compound	symmetry	case	method	remark	result
NbBO4	I4_1/amd, no. 141	-	HSE06	-	calculated minimum direct band gap 4.27 eV
Cs5NiAs2	P-3m1, no. 164	-	r²SCAN	-	mass per unit volume 3.58 g/cc; energy relative to competing phases 40 meV per atom; cohesive energy (E_coh) 2.09 eV per atom; DOS at EF 0.35 per eV per atom
SrSi4O9	Ama2, no. 40	-	a search for surface states (r2SCAN)	-	calculated total in-gap energy width of surface states 0.37 eV; calculated energy by which filled surface states extend into the bandgap 0.29 eV; calculated extent of unoccupied surface states into the band gap 0.08 eV
MgNb3Ru4	I4/mmm	neutral Nb vacancy, Nb-rich	r²SCAN	-	ΔEf 1.82 eV
CrB-type HfNi	-	-	r2SCAN, from the Fermi surface	-	direction-averaged plasma frequency 3.84 eV
RhPt3Sb4(10-10) surface	P-3m1, no. 164	-	r²SCAN	-	surface energy σ 0.70 J m⁻²
potassium trimolybdate	C2/c, no. 15	neutral Vac(O) center	r²SCAN	-	change in total supercell magnetisation on introducing a vacancy 2 μB
ScInTe2	R-3m, no. 166	-	r2SCAN+rVV10	-	formation energy per atom -0.99 eV per atom
Y4BiSb3	R-3m, no. 166	-	r²SCAN	-	mean atomic volume 30.4 Å3/atom
Sr2Pd6Si	P-3m1	-	r²SCAN	-	calculated energy gap 0.00 eV
Cr2Ti2O7	P-1, no. 2	-	r2SCAN+U	without LO-TO splitting	highest-frequency Γ mode without LO–TO splitting 805 cm^-1
Ni3GaSb	P-6m2, no. 187	-	r2SCAN+rVV10	-	shear modulus of elasticity 72 GPa; elastic modulus (E) 190 GPa